Simulation summary

We ran r²SCAN on GaNb2Hf [Cmcm, No. 63] and found that its real dielectric function ε1(633 nm) is -4.3 and its optical dielectric constant (imaginary part, 633 nm) is 24.